DFT results

transition-state theory on HSE06-D3(BJ)//r2SCAN+rVV10 predicts that the reaction [CH3O3S]* + Mo(CO)6 → [CH3O3S]Mo(CO)5* + CO at a full inhibitor layer of methanesulfonic acid (bound by MeSO3H + OH* → CH3SO3* + H2O; 3.4 per nm²), less one molecule per cell, on a-SiO₂ with an OH site density of 4.1 sites/nm² (surface cell area 1.45 nm², p = 10 Pa) (remark: not checked against measurements; one patch of a glass that a learned potential made; the slab has a lower form; with estimated vibrations) has a log10 of the rate constant of the reaction from the adsorbed state in s⁻¹ (250 °C) of -2.5.